Calculated properties

Crystal & Case & Functional & Remark & Minimum pseudocubic lattice parameter [Å] & Length of the middle pseudocubic axis [Å] & Longest edge of the pseudocubic cell [Å] \\
\hline
tetragonal (P42/nmc) Hf0.5Zr0.5O2 with Sr on 3.12% of the cation sites and compensating vacancies on 1.56% of the O sites & stress-free, one quasi-random Zr16Hf15SrO63 cell & DFT-r2SCAN & not checked against measurements; the tetragonal cell is distorted, and is tetragonal only on average & 5.109 & 5.110 & 5.214 \\
antipolar Pbca phase of ZrO$_{2}$ with Be substituted on 9.38% of the cation sites and 4.69% of the O sites vacant for charge compensation & stress-free, one quasi-random Zr29Be3O61 cell & DFT (LDA) & not checked against measurements & 5.016 & 5.037 & 5.167 \\
Hf$_{0.5}$Zr$_{0.5}$O$_{2}$:La (Pca2₁, 6.25% cation-site substitution, 1.56% of O sites vacant for charge balance) & clamped to the polar phase's (001) plane at -1% biaxial strain, in its own lowest orientation, one quasi-random Hf15Zr15La2O63 cell & DFT (LDA) & not checked against measurements & 4.972 & 5.096 & 5.173 \\
monoclinic (P21/c) HfO2 with In on 3.12% of the cation sites and Nb on 3.12% of the cation sites & stress-free, one quasi-random Hf30InNbO64 cell & DFT (LDA) & not checked against measurements & 5.047 & 5.141 & 5.213 \\
antipolar Pbca phase of ZrO$_{2}$ with Sc substituted on 6.25% of the cation sites and 1.56% of the O sites vacant for charge compensation & clamped to the polar phase's (001) plane at +1% biaxial strain, in its own lowest orientation, one quasi-random Zr30Sc2O63 cell & r²SCAN+rVV10 & not checked against measurements & 4.999 & 5.111 & 5.313 \\
Ca-doped monoclinic Hf$_{0.5}$Zr$_{0.5}$O$_{2}$ (P21/c) with Ca on 9.38% of cation sites and charge-compensating vacancies on 4.69% of O sites & stress-free, one quasi-random Zr15Hf14Ca3O61 cell & DFT (LDA) & not checked against measurements & 5.113 & 5.142 & 5.258 \\
ZrO$_{2}$ in the tetragonal P42/nmc structure with Ca replacing 3.12% of the cations, charge-balanced by vacancies on 1.56% of the O sites & clamped to the polar phase's (001) plane at -1% biaxial strain, in its own lowest orientation, one quasi-random Zr31CaO63 cell & r²SCAN+rVV10 & not checked against measurements & 5.014 & 5.107 & 5.220 \\
tetragonal P42/nmc phase of ZrO$_{2}$ with Gd (6.25% of cation sites) and Ti (3.12% of cation sites), charge-balanced by vacancies on 1.56% of the O sublattice & stress-free, one quasi-random Zr29Gd2TiO63 cell & DFT-r2SCAN & not checked against measurements & 5.115 & 5.115 & 5.203 \\